methylated amorphous SiO2 (a model of SiOCH), with 2.8 Si-CH3 and 1.4 OH per nm², 1-octanethiol adsorbed, 2.90 nm² cell by transition-state theory on HSE06-D3(BJ)//r²SCAN+rVV10 (remark: not checked against measurements; one patch of a glass that a learned potential made; the slab may have a lower form) -> E_a(molecular desorption, 250 °C) in the Arrhenius rate law 0.90 eV, base-10 logarithm of the rate constant for desorption of the intact molecule in s⁻¹ at 150 °C 8.0, base-10 logarithm of the rate constant for desorption of the intact molecule in s⁻¹ at 250 °C 10.1, base-10 logarithm of the rate constant for desorption of the intact molecule in s⁻¹ at 350 °C 11.5, base-10 logarithm of the rate constant for desorption of the intact molecule in s⁻¹ at 450 °C 12.4
amorphous HfO₂ film surface with an areal OH density of 6.7/nm², dichlorobis(cyclopentadienyl)hafnium adsorbed on a full inhibitor layer of butanethiol (bound by BuSH + OH* → C4H9S* + H2O; 3.3 per nm²), less one molecule per cell,, 1.19 nm² supercell by transition-state theory on optB88-vdW//r²SCAN+rVV10 (remark: not checked against measurements; one patch of a glass that a learned potential made; with estimated vibrations) -> E_a(molecular desorption, 250 °C) in the Arrhenius rate law 0.95 eV, base-10 logarithm of the rate constant for desorption of the intact molecule in s⁻¹ at 150 °C 6.3, base-10 logarithm of the rate constant for desorption of the intact molecule in s⁻¹ at 250 °C 8.5, base-10 logarithm of the rate constant for desorption of the intact molecule in s⁻¹ at 350 °C 9.9